First-principles data

reaction Ir(EtCp)(CO)2* + H* → Ir(CO)2* + EtCpH* on Ir(111), EtCpH: 1-ethylcyclopentadiene by harmonic transition-state theory on RPBE//rev-vdW-DF2 (remark: an adsorbate's ring lies on the surface, and has nearly left its metal; the saddle is only one stage's, and another may be higher; DFT didn't follow the whole path) → common logarithm of the rate constant of the forward reaction in s⁻¹ per site, at 200 °C and unit coverages -5.0, common logarithm of the rate constant of the forward reaction in s⁻¹ per site, at 300 °C and unit coverages -2.0, common logarithm of the rate constant of the forward reaction in s⁻¹ per site, at 400 °C and unit coverages 0.1
the reaction CHCHCHCHCHCCHCH* → CHCHCHCHCCHCH* + CH* on Al/Cu-terminated η2-CuAl(001) (axes b < c < a) by harmonic transition-state theory on rev-vdW-DF2 (remark: this method missed its lab check on barriers) → decadic logarithm of the forward rate coefficient in s⁻¹ at 200 °C -3.5, decadic logarithm of the forward rate coefficient in s⁻¹ at 300 °C -0.7, decadic logarithm of the forward rate coefficient in s⁻¹ at 400 °C 1.3, log10(k_rev/s⁻¹) at 300 °C, per site at unit coverages 2.4
reaction Ru(acac)(CO)* → Ru(CO)* + acac* on Al/Ru-terminated RuAl(110), acac: acetylacetonate by harmonic transition-state theory on optB88-vdW//rev-vdW-DF2 (remark: the same calculation in rev-vdW-DF2 missed its lab check on barriers; the saddle has no imaginary mode on a rigid slab) → decadic logarithm of the forward rate coefficient in s⁻¹ at 200 °C 5.4, decadic logarithm of the forward rate coefficient in s⁻¹ at 300 °C 6.8, decadic logarithm of the forward rate coefficient in s⁻¹ at 400 °C 7.8, log10(k_rev/s⁻¹) at 300 °C, per site at unit coverages 10.4
the reaction CH3N(CH3)CH2CH2NCH2* → CH3N(CH3)CH2CH2N* + CH2* on Co/Si-terminated CoSi2(110) by harmonic transition-state theory on rev-vdW-DF2 (remark: this method missed its lab check on barriers) → decadic logarithm of the forward rate coefficient in s⁻¹ at 200 °C 5.3, decadic logarithm of the forward rate coefficient in s⁻¹ at 300 °C 6.7, decadic logarithm of the forward rate coefficient in s⁻¹ at 400 °C 7.7, log10(k_rev/s⁻¹) at 300 °C, per site at unit coverages -1.5, log10 of the reactive uptake coefficient per gas-surface collision at T = 300 °C 0.0